Simulation summary

| Compound | System | Method | Remark | σ_ion (total, electron impact, 70 eV) [Å²] | σ_ion (total, electron impact, 100 eV) [Å²] | σ_ion (total, electron impact, 200 eV) [Å²] | σ_ion (total, electron impact, 500 eV) [Å²] | σ_ion (total, electron impact, 1000 eV) [Å²] |
|---|---|---|---|---|---|---|---|---|
| gaseous AsI | name: arsenic monoiodide | binary-encounter-Bethe (BEB) theory on G0W0 levels//ωB97X-D3(BJ) | not checked against measurements | 9.75 | 8.78 | 6.25 | 3.37 | 1.97 |